Formula  Case  Functional  Ionisation energy [eV]
SnS2  2D sheet  revPBE+D3  6.66